Simulation summary

Er2(SO4)3 (#60) by DFT (r2SCAN) (remark: 4f levels left out) → calculated E_g (direct) 6.67 eV
Ti5Ta5Ge6 (Amm2) by DFT (r2SCAN) → atomic volume 16 A^3/atom
TaVSi (#189) by DFT (r2SCAN) → L* (CIELAB colour) 81, a* (CIELAB colour) 0.00, color parameter b* 4, CIE 1976 a,b chroma 4
Ti5Re4Rh (P4/mmm) by DFT (r2SCAN) → real part of the dielectric function at 633 nm 3.7, imaginary part of the dielectric function at 633 nm 22
MgZrZnAl (#47) by DFT (r2SCAN) → ⟨ε_2^inter⟩ (800–2500 nm) 21
CaAlOsO6 (P-31c) by DFT (r2SCAN) → μ_0M 0.11 T, spin polarization of the density of states at the Fermi level 100 %
La12Co6Cu (Im-3) by DFT (r2SCAN) → ⟨q_Bader⟩(La) 0.82 e, ⟨q_Bader⟩(Co) -1.30 e, ⟨q_Bader⟩(Cu) -1.44 e
Zr3Sn2Se8 (#12) by r2SCAN+rVV10 → splitting of the top two valence bands 0.55 eV